Computed values

(110) Ta4NbMo5 surface (P4/mmm), 4.5 Å film | vdW-DF2 (remark: doubtful: it includes the strain energy of another functional's geometry) | specific surface energy 2.38 J/m²
(001) calcium carbonate surface (P-1), 12.5 Å film | HSE | specific surface energy 0.36 J/m² [measured: CaCO3 (R-3c): surface energy 0.23 J/m² (single crystal, solid-vapour)]